## amorphous SiO$_2$ surface with 4.1 OH groups per square nanometer, reaction (O)2Si(OEt)2* + H2O → (O)2Si(OH)(OEt)* + EtOH (co-reactant's ligand exchange; following O-H* + Si(OEt)4 → O-Si(OEt)3* + EtOH and then O-H* + O-Si(OEt)3* → (O)2Si(OEt)2* + EtOH; the grafted Si is bonded to two O of the surface), periodic cell with a 1.45 nm² cross section
transition-state theory on HSE06-D3(BJ)//r2SCAN+rVV10 with a CCSD(T) cluster correction results
remark: r2SCAN+rVV10 missed its lab check on barriers; one patch of a glass that a learned potential made
log10 of the barrier-crossing rate in s⁻¹ per vacant site from the gas phase at 100 °C and 1 Torr: -12.0
log10 of the barrier-crossing rate in s⁻¹ per vacant site from the gas phase at 200 °C and 1 Torr: -9.3
log10 of the barrier-crossing rate in s⁻¹ per vacant site from the gas phase at 300 °C and 1 Torr: -7.6
log10 of the barrier-crossing rate in s⁻¹ per vacant site from the gas phase at 400 °C and 1 Torr: -6.4
base-10 log of the elementary-step rate constant, in s⁻¹, from the adsorbed initial state at 100 °C: -7.5
base-10 log of the elementary-step rate constant, in s⁻¹, from the adsorbed initial state at 200 °C: -3.7